With DFT (r2SCAN), we obtain for Cu3AsSe4 (Pmn21, no. 31) a calculated energy gap of 0.00 eV. Experiment gives Cu3AsSe4 (I-42m) a band gap of 0.88 eV (298 K). With hybrid DFT (HSE06), we obtain for NaLiTe (Pnma, no. 62) a calculated energy gap of 3.13 eV. With hybrid DFT (HSE06), we obtain for CaY4Ge3O13 (P63, no. 173) a calculated energy gap of 5.35 eV. Calculations on Na2HgSiTe4 (I-4, no. 82) with DD-RSH-CAM with spin-orbit coupling yield a calculated energy gap of 2.46 eV. Calculations on Ag3Pb2Cl7 (Cmc21, no. 36) with hybrid DFT (HSE06) yield a calculated energy gap of 3.68 eV. Calculations on Mg2MnSnO6 (R3, no. 146) with hybrid DFT (HSE06) yield a calculated energy gap of 4.15 eV. With DD-r2SCANH with spin-orbit coupling, we obtain for Mg5Te4S (I-4m2) a calculated energy gap of 3.57 eV. Calculations on LuMn6AlGe5 (P-6m2, no. 187) with DFT (r2SCAN) yield a calculated energy gap of 0.00 eV. Calculations on trirutile Ta2VO6 with r2SCAN+U yield a calculated energy gap of 0.85 eV. With r2SCANh, we obtain for Ti3SnO8 (P2/m, no. 10) a calculated energy gap of 3.17 eV. With DFT (r2SCAN), we obtain for CaIn2N2 (R-3m) a calculated energy gap of 0.80 eV. Calculations on GaMoF6 (R-3, no. 148) with r2SCAN+U yield a calculated energy gap of 4.40 eV. Calculations on perovskite calcium metaplumbate with G0W0 with spin-orbit coupling yield a calculated energy gap of 1.92 eV. With r2SCAN+D4, we obtain for RhAs2 (rhodium diarsenide) (P-1, no. 2) a calculated energy gap of 0.00 eV. Measurements on RhAs2 (P21/c) find an optical gap of 1.15 eV (300 K, direct). Calculations on S (sulfur) (Pnnm, no. 58) with HSE06+D3 yield a calculated energy gap of 3.10 eV. In experiments on S (orthorhombic, Fddd), the band gap is 2.6 eV. With DFT (r2SCAN), we obtain for Ag2HgGeTe2S2 (C2, no. 5) a calculated energy gap of 0.58 eV.